TbMn2O5 (Pbam): theory against experiment

### Density
| source | value | notes |
|---|---|---|
| r2SCAN+U | 6.57 g/cm³ | calculated |
| measured | 6.52 g/cm³ | X-ray |